Computed values

rev-vdW-DF2 run on tetragonal VHf4C5 (No. 139), (110) slab, 9.1 Å thick layer finished: vacuum work function = 4.1 eV
DFT (PBEsol) run on rhombohedral Ca5Sr3 (No. 166), (11-20) slab, 10.0 Å thick layer finished: vacuum work function = 2.7 eV